First-principles data

tI32-BaGe3, neutral nitrogen interstitial (N_{i}), calculated in a cell of 32 atoms
functional: PBEsol
remark: doubtful
density of states within about 0.4 eV of the Fermi level: 0.364 states/eV per atom

MgScZr in P4/nmm, neutral Sc-on-Zr antisite, 24-atom cell
functional: r2SCAN
density of states within about 0.4 eV of the Fermi level: 0.916 states/eV per atom

BiPtHf6 in Pm-3
functional: HSE06
density of states within about 0.4 eV of the Fermi level: 0.594 states/eV per atom

Al5Ni4Ru in P4/m, neutral aluminum vacancy (V_{Al}) (14-fold site), calculated in a cell of 30 atoms
functional: HSE06
density of states within about 0.4 eV of the Fermi level: 0.351 states/eV per atom

Sn2TaSSe5 in P3m1, neutral selenium vacancy (V_{Se}) (site 4 of 5), calculated in a cell of 36 atoms
functional: r2SCAN+D3(BJ)
density of states within about 0.4 eV of the Fermi level: 0.254 states/eV per atom

Zr5Sb3 in P63/mcm, neutral antisite antimony on the zirconium sublattice (Sb_{Zr}) (8-fold site), calculated in a cell of 48 atoms
functional: PBEsol
density of states within about 0.4 eV of the Fermi level: 0.826 states/eV per atom

Co7Ti4Ge6 in Im-3m
functional: WC
density of states within about 0.4 eV of the Fermi level: 0.758 states/eV per atom

Ni3Fe2Mn in P4/nmm
functional: LDA
density of states within about 0.4 eV of the Fermi level: 1.249 states/eV per atom
spin polarisation near the Fermi level: 16.75 %
largest spin moment on one atom: 2.466 μB

VNb3Ta4C8 in P2/m, neutral tantalum vacancy (Vac_{Ta}) (site 1 of 3), calculated in a cell of 32 atoms
functional: SCAN+rVV10
density of states within about 0.4 eV of the Fermi level: 0.354 states/eV per atom

Hf4C3O in Cmmm
functional: r2SCAN+D3(BJ)+SOC
density of states within about 0.4 eV of the Fermi level: 0.217 states/eV per atom

BiSbAs2 in R3m
functional: LDA
density of states within about 0.4 eV of the Fermi level: 0.226 states/eV per atom

Y2Ta2C3 in P-1, neutral Y-on-Ta antisite, 35-atom cell
functional: r2SCAN+SOC
density of states within about 0.4 eV of the Fermi level: 0.379 states/eV per atom

Zr2IBr5 in Amm2, neutral bromine vacancy (V_{Br}) (site 2 of 3), calculated in a cell of 32 atoms
functional: rVV10
density of states within about 0.4 eV of the Fermi level: 0.711 states/eV per atom

Pt2Se3Te in C2/m
functional: r2SCAN
density of states within about 0.4 eV of the Fermi level: 0.278 states/eV per atom

Co3SrB2 in P6/mmm, neutral strontium vacancy (V_{Sr}), calculated in a cell of 36 atoms
functional: r2SCAN+rVV10
density of states within about 0.4 eV of the Fermi level: 0.420 states/eV per atom

NbRu3Al2 in P4/mmm, neutral Al vacancy, 24-atom cell
functional: r2SCAN
density of states within about 0.4 eV of the Fermi level: 0.569 states/eV per atom

HfZr2CN2 in I4/mmm, O substituting for C, 1 in 5
functional: rev-vdW-DF2
density of states within about 0.4 eV of the Fermi level: 0.307 states/eV per atom

CrB-type AlZr in Cmcm
functional: SG4
density of states within about 0.4 eV of the Fermi level: 0.810 states/eV per atom

Ru7Sc4Ge6 in Im-3m, silicon incorporated on the germanium sublattice (Si_{Ge}), site fraction 1/12
functional: PBEsol
density of states within about 0.4 eV of the Fermi level: 0.741 states/eV per atom

ReMoS4 in Pc
functional: WC
density of states within about 0.4 eV of the Fermi level: 0.490 states/eV per atom

Ta2V2GeSi in P4mm, Nb substituting for Ta (next to 4 Ge and 1 Si), 1 in 8
functional: rev-vdW-DF2
density of states within about 0.4 eV of the Fermi level: 0.567 states/eV per atom

InRhIrTi in I-4m2, magnesium incorporated on the indium sublattice (Mg_{In}), site fraction 1/8
functional: LDA
density of states within about 0.4 eV of the Fermi level: 0.351 states/eV per atom

V3Ta4 in P6/mmm, neutral vanadium vacancy (Vac_{V}), calculated in a cell of 28 atoms
functional: r2SCAN
density of states within about 0.4 eV of the Fermi level: 0.987 states/eV per atom

Al3CuNiPt3 in R3, palladium incorporated on the nickel sublattice (Pd_{Ni}), site fraction 1/4
functional: HSE06
density of states within about 0.4 eV of the Fermi level: 0.332 states/eV per atom